r2SCAN predicts that As2 Ni1 Sr1 V1 (I-4m2) has a lattice parameter a of 3.972 Å and a c of 12.53 Å.
HSEsol gives Ga2 Ru1 Y6 (P31m) (remark: doubtful: the average over energy may be far from the value at the Fermi level itself, and can even change the other way) a near-Fermi-level density of states (DOS, window half-width ≈ 0.4 eV) of 0.728 states/eV per atom.
DD-r²SCANH gives HfZr2TiS8 (P1) a theoretical largest eigenvalue gap in the neighborhood of the Fermi level of 1.328 eV and a theoretical E_LUMO − E_HOMO of 1.328 eV.
MS0 predicts that CdZn3O4 (R-3m) (remark: doubtful: it includes the strain energy of another functional's geometry) has a heat of formation of -1.25 eV per atom.
PBEsol predicts that Hf1 In2 Pd4 Zr1 (P-6m2) has a frequency of the lowest Γ-point optical mode (negative values denote imaginary frequencies) of 58.01 1/cm.
PBEsol gives neutral gold on the zinc site (Au(Zn)) in Au2 Pd1 Zn2 (R-3m) (35 atoms/cell) a near-Fermi-level density of states (DOS, window half-width ≈ 0.4 eV) of 0.242 states/eV per atom.
r2SCAN gives a (001)-oriented surface of Nb1 Ti8 (I4/mmm) (8.0 Å slab) a near-Fermi-level density of states (DOS, window half-width ≈ 0.2 eV) of 1.835 states/eV per atom.
PET-MAD-S 1.6+D3(BJ) (machine-learned potential) predicts that a neutral Se vacancy (site 2 of 5) in Ga8Se5S3 (P3m1) (48-atom cell, from the pure elements) has a formation energy of 3.12 eV.